Within r2SCAN+SOC, Hg4STeSe2 (Cm) is found to have a mean atomic volume of 29.7 Å³/atom.
Within SevenNet-l3i5 (machine-learned potential), Pt5GaP (P4/mmm) is found to have a mean atomic volume of 15.5 Å³/atom.
BeZn5SSe5 (Pm) (P = 1.5 GPa) was studied in r2SCAN meta-GGA, where its mean atomic volume equals 20.8 Å³/atom.
Mg2HgO3 (P-6m2) was studied in DFT (PBEsol), where its mean atomic volume equals 13.5 Å³/atom.
Within SevenNet-l3i5 (machine-learned potential), MnCoP4 (P2/m) is found to have a mean atomic volume of 13.1 Å³/atom.
Within HSE06 hybrid DFT, CuSc4AlTe8 (P-42m) is found to have a mean atomic volume of 35.7 Å³/atom.
MgPd5 (Cmmm) (P = 4.5 GPa) was studied in DFT (PBEsol), where its mean atomic volume equals 14.4 Å³/atom.
Within TM, Ni5GeSn (P4/mmm) is found to have a mean atomic volume of 12.8 Å³/atom.
MgTeO4 (I-4) was studied in SevenNet-0 (machine-learned potential), where its mean atomic volume equals 22.9 Å³/atom.
Within MACE-MPA-0 (machine-learned potential), BeCaSSe (P3m1) is found to have a mean atomic volume of 24.0 Å³/atom.
Within r2SCAN meta-GGA, NaLuAs2O7 (C2) is found to have a mean atomic volume of 14.0 Å³/atom.
Within LAK, VMo2N3 (R32) is found to have a mean atomic volume of 9.9 Å³/atom.